Simulation summary

DFT-PBEsol gives Rh8Fe2ScZrMg4 [I4/mmm] a calculated density of 8.264 g/cm³, a mean nearest-neighbour distance of 2.649 Å, a lattice constant a of 6.160 Å, a unit-cell edge length c of 12.37 Å and an average distance from the Sc site to its 8 nearest neighbors of 2.717 Å.
PBEsol+DMFT predicts that AgVO3 (silver metavanadate) [C2/m] (on the lattice of AgTaO3) has a maximum dynamically screened moment of a d shell in the paramagnetic state of 0.000 μB and a largest instantaneous d-electron local moment of 1.491 μB.